Simulation summary

crystal; system; lab value; functional; remark; result
MoSeTe; 2D slab; -; PBEsol; doubtful; ionization energy 4.8 eV
β-BMn; -; saturation moment per atom 0.96 μB (extrapolated to 0 K); r2SCAN; -; net moment 1.0 μB/atom